scalar-relativistic r2SCAN run on an isolated pair of neutral V atoms, lowest electronic state found finished: energy spacing of the two most stable electronic configurations identified at an interatomic distance of 1.2 Å = 0.42 eV, energy spacing of the two most stable electronic configurations identified at an interatomic distance of 1.3 Å = 0.08 eV, energy spacing of the two most stable electronic configurations identified at an interatomic distance of 1.4 Å = 0.13 eV, energy spacing of the two most stable electronic configurations identified at an interatomic distance of 1.5 Å = 0.49 eV, energy spacing of the two most stable electronic configurations identified at an interatomic distance of 1.6 Å = 0.02 eV
scalar-relativistic r2SCAN run on single gas-phase pair of neutral As and Sb atoms, lowest electronic state found finished: energy spacing of the two most stable electronic configurations identified at an interatomic distance of 0.8 Å = 0.44 eV, energy spacing of the two most stable electronic configurations identified at an interatomic distance of 0.9 Å = 0.84 eV
scalar-relativistic r2SCAN run on an isolated pair of neutral Sr and Bi atoms, lowest electronic state found finished: energy spacing of the two most stable electronic configurations identified at an interatomic distance of 2.8 Å = 0.53 eV
scalar-relativistic r2SCAN run on single gas-phase pair of neutral P and Sn atoms, lowest electronic state found finished: energy spacing of the two most stable electronic configurations identified at an interatomic distance of 0.45 Å = 0.01 eV, energy spacing of the two most stable electronic configurations identified at an interatomic distance of 0.5 Å = 0.98 eV, energy spacing of the two most stable electronic configurations identified at an interatomic distance of 0.6 Å = 0.71 eV, energy spacing of the two most stable electronic configurations identified at an interatomic distance of 2 Å = 0.55 eV, energy spacing of the two most stable electronic configurations identified at an interatomic distance of 2.2 Å = 0.03 eV
scalar-relativistic r2SCAN run on an isolated pair of neutral P and Ti atoms, lowest electronic state found finished: energy spacing of the two most stable electronic configurations identified at an interatomic distance of 0.5 Å = 0.74 eV, energy spacing of the two most stable electronic configurations identified at an interatomic distance of 0.7 Å = 0.27 eV, energy spacing of the two most stable electronic configurations identified at an interatomic distance of 0.8 Å = 0.20 eV, energy spacing of the two most stable electronic configurations identified at an interatomic distance of 0.9 Å = 0.26 eV, energy spacing of the two most stable electronic configurations identified at an interatomic distance of 1 Å = 0.81 eV, energy spacing of the two most stable electronic configurations identified at an interatomic distance of 1.1 Å = 0.18 eV
scalar-relativistic r2SCAN run on an isolated pair of neutral Fe and I atoms, lowest electronic state found finished: energy spacing of the two most stable electronic configurations identified at an interatomic distance of 0.35 Å = 0.34 eV, energy spacing of the two most stable electronic configurations identified at an interatomic distance of 0.5 Å = 0.15 eV, energy spacing of the two most stable electronic configurations identified at an interatomic distance of 0.6 Å = 0.25 eV, energy spacing of the two most stable electronic configurations identified at an interatomic distance of 1 Å = 0.28 eV, energy spacing of the two most stable electronic configurations identified at an interatomic distance of 1.2 Å = 0.27 eV, energy spacing of the two most stable electronic configurations identified at an interatomic distance of 1.3 Å = 0.62 eV
scalar-relativistic r2SCAN run on single gas-phase pair of neutral Ag and Ba atoms, lowest electronic state found finished: energy spacing of the two most stable electronic configurations identified at an interatomic distance of 0.35 Å = 0.81 eV, energy spacing of the two most stable electronic configurations identified at an interatomic distance of 0.45 Å = 0.49 eV, energy spacing of the two most stable electronic configurations identified at an interatomic distance of 0.5 Å = 0.86 eV, energy spacing of the two most stable electronic configurations identified at an interatomic distance of 0.6 Å = 0.52 eV, energy spacing of the two most stable electronic configurations identified at an interatomic distance of 0.7 Å = 0.02 eV, energy spacing of the two most stable electronic configurations identified at an interatomic distance of 0.8 Å = 0.14 eV
scalar-relativistic r2SCAN run on an isolated pair of neutral Y and In atoms, lowest electronic state found finished: energy spacing of the two most stable electronic configurations identified at an interatomic distance of 1.5 Å = 0.08 eV, energy spacing of the two most stable electronic configurations identified at an interatomic distance of 1.6 Å = 0.11 eV, energy spacing of the two most stable electronic configurations identified at an interatomic distance of 1.8 Å = 0.04 eV, energy spacing of the two most stable electronic configurations identified at an interatomic distance of 2 Å = 0.33 eV, energy spacing of the two most stable electronic configurations identified at an interatomic distance of 2.2 Å = 0.10 eV, energy spacing of the two most stable electronic configurations identified at an interatomic distance of 2.4 Å = 0.17 eV
scalar-relativistic r2SCAN run on single gas-phase pair of neutral Sn and Pt atoms, lowest electronic state found finished: energy spacing of the two most stable electronic configurations identified at an interatomic distance of 0.45 Å = 0.40 eV, energy spacing of the two most stable electronic configurations identified at an interatomic distance of 0.5 Å = 0.66 eV, energy spacing of the two most stable electronic configurations identified at an interatomic distance of 0.7 Å = 0.94 eV, energy spacing of the two most stable electronic configurations identified at an interatomic distance of 1 Å = 0.98 eV, energy spacing of the two most stable electronic configurations identified at an interatomic distance of 1.3 Å = 0.02 eV, energy spacing of the two most stable electronic configurations identified at an interatomic distance of 1.4 Å = 0.26 eV
scalar-relativistic r2SCAN run on single gas-phase pair of neutral Ar and Hf atoms, lowest electronic state found finished: energy spacing of the two most stable electronic configurations identified at an interatomic distance of 0.3 Å = 0.61 eV, energy spacing of the two most stable electronic configurations identified at an interatomic distance of 0.35 Å = 0.09 eV, energy spacing of the two most stable electronic configurations identified at an interatomic distance of 0.4 Å = 0.06 eV, energy spacing of the two most stable electronic configurations identified at an interatomic distance of 0.45 Å = 0.64 eV, energy spacing of the two most stable electronic configurations identified at an interatomic distance of 0.5 Å = 0.59 eV, energy spacing of the two most stable electronic configurations identified at an interatomic distance of 0.6 Å = 0.29 eV
scalar-relativistic r2SCAN run on single gas-phase pair of neutral Tc and Hf atoms, lowest electronic state found finished: energy spacing of the two most stable electronic configurations identified at an interatomic distance of 0.8 Å = 0.77 eV, energy spacing of the two most stable electronic configurations identified at an interatomic distance of 1.8 Å = 0.18 eV, energy spacing of the two most stable electronic configurations identified at an interatomic distance of 2 Å = 0.92 eV
scalar-relativistic r2SCAN run on an isolated pair of neutral Sn and Os atoms, lowest electronic state found finished: energy spacing of the two most stable electronic configurations identified at an interatomic distance of 2 Å = 0.13 eV, energy spacing of the two most stable electronic configurations identified at an interatomic distance of 2.2 Å = 0.15 eV